Simulation summary

According to r2SCAN meta-GGA, a K₂Be(SeO₄)₂·2H₂O(100) slab (#14) (O termination above O and H, from the bulk band edges) has an ionization potential of 7.5 eV. According to HSE06 hybrid DFT, the (001) surface of Ba3Zr2O7 (I4/mmm) (ending in O over Ba, from the bulk band edges) has an ionization potential of 4.7 eV. At the HSE06 hybrid DFT level, a (011̄2) slab of Ba₃CdTa₂O₉ (barium cadmium tantalate) (#164) (a half layer of O termination above BaTa, from the bulk band edges) shows an ionization potential of 6.5 eV. At the HSE06 hybrid DFT level, a Lu₂ZnO₄(311) slab (#12) (ZnO (out of ZnO₄) termination above 3 O (out of ZnO₄) and 2 Lu, from the bulk band edges) shows an ionization potential of 6.8 eV. According to r2SCAN+rVV10, an AlNb₄Te₄Se₄(311) slab (#216) (Nb termination above Se, Se (out of TeSe₂) and Nb, from the bulk band edges) has an ionization potential of 4.5 eV. At the r2SCAN meta-GGA level, a La₃Os₂O₁₀(001) slab (#12) (O termination above La, from the bulk band edges) shows an ionization potential of 3.8 eV. According to HSE06 hybrid DFT, the (11-1) surface of Cu2Ga2Te3Se (C2) (ending in CuGaTeSe over GaTe, from the bulk band edges) has an ionization potential of 5.3 eV. At the HSE06 hybrid DFT level, the (010) surface of SrCa3Sn2 (Pmc21) (ending in Ca over Sn, from the bulk band edges) shows an ionization potential of 2.9 eV. At the r2SCAN+rVV10 level, a Te₂SO₇(110) slab (#31) (O termination above 2 O, from the bulk band edges) shows an ionization potential of 8.0 eV. At the HSE06 hybrid DFT level, a Ca₄HfN₄(011̄) slab (#2) (Ca termination above N, from the bulk band edges) shows an ionization potential of 2.8 eV. According to r2SCAN+U+rVV10, a Cs₃W₂Cl₉(0001) slab (#194) (Cs termination above 3 Cl, from the bulk band edges) has an ionization potential of 5.8 eV. According to r2SCAN meta-GGA, the (010) surface of FeB2 (Pnma) (ending in B over Fe, from the bulk band edges) has an ionization potential of 5.6 eV.